DFT results

Q: What does optB88-vdW give for ordered W0.5Mo0.5Te0.25S0.75Se [#6] (remark: doubtful: it includes the strain energy of another functional's geometry)?
A: The energy relative to the composition-weighted average of WMoS2Se2 and WMoTe2Se2 in their Pm forms is 11.43 meV/atom.